The neutral Si vacancy (5-fold site) in orthorhombic Pd<sub>2</sub>ZrSi<sub>2</sub> [Cmc2<sub>1</sub>] (30-atom supercell) was studied in r2SCAN+D3(BJ)-ATM, where its DOS within ~0.4 eV of E<sub>F</sub> equals 0.438 states/eV per atom. Within rVV10, Ti₂WMoSe₈ [No. 44] is found to have a DOS within ~0.4 eV of E<sub>F</sub> of 0.345 states/eV per atom. rhombohedral ScYAsSe [R3m] was studied in DFT-PBEsol, where its DOS within ~0.4 eV of E<sub>F</sub> equals 0.458 states/eV per atom. Substitutional Ga on the Zn site (site 2 of 3) in orthorhombic Sn<sub>3</sub>AlZn<sub>4</sub>Sr<sub>2</sub> [C222] (1-in-12 replacement) was studied in r2SCAN+rVV10, where its DOS within ~0.4 eV of E<sub>F</sub> equals 0.218 states/eV per atom. Within DFT-PBEsol, NbCo6Al5 [Cmmm] is found to have a DOS within ~0.4 eV of E<sub>F</sub> of 0.578 states/eV per atom, a DOS spin polarization near E<sub>F</sub> of 22.08 % and a maximum site-projected spin moment of 0.396 Bohr magnetons. The neutral Sn vacancy (site 1 of 3) in tetragonal Sn<sub>4</sub>AgPt<sub>3</sub>La<sub>2</sub> [P-4m2] (30-atom supercell) was studied in r2SCAN+SOC, where its DOS within ~0.4 eV of E<sub>F</sub> equals 0.486 states/eV per atom. A neutral Zn vacancy in Mg3La4Zn [P4/mmm] (32-atom cell) was studied in DFT-PBEsol, where its DOS within ~0.4 eV of E<sub>F</sub> equals 1.044 states/eV per atom. Within DFT (LDA), substitutional Cu on the Ag site in tetragonal AgCoHf<sub>4</sub> [P4/mmm] (1-in-4 replacement) is found to have a DOS within ~0.4 eV of E<sub>F</sub> of 0.787 states/eV per atom, a total spin moment per cell of 0.005 Bohr magnetons and a maximum site-projected spin moment of 0.001 Bohr magnetons. The neutral Ag vacancy in trigonal Ag<sub>6</sub>SrBa<sub>2</sub> [P-31m] (27-atom supercell) was studied in DFT-PBEsol, where its DOS within ~0.4 eV of E<sub>F</sub> equals 0.426 states/eV per atom. Substitutional Zn on the Ge site (6-fold site) in monoclinic Mg<sub>4</sub>Ca<sub>3</sub>Ge<sub>4</sub> [C2/m] (1-in-12 replacement) was studied in DFT-r2SCAN, where its DOS within ~0.4 eV of E<sub>F</sub> equals 0.222 states/eV per atom. Within DFT-r2SCAN, a neutral Nb-on-V antisite in Nb3WVC5 [R3m] (40-atom cell) is found to have a DOS within ~0.4 eV of E<sub>F</sub> of 0.403 states/eV per atom. Within DFT-HSE06, the neutral La vacancy (15-fold site) in orthorhombic PdLa<sub>3</sub> [Cmcm] (24-atom supercell) is found to have a DOS within ~0.4 eV of E<sub>F</sub> of 1.092 states/eV per atom.